Simulation summary

3C-CSi was studied in rSCAN, where its hole mass (harmonic mean over directions) equals 0.467 m_e. Experimentally, it has a hole mass of 0.45 m_e (3C).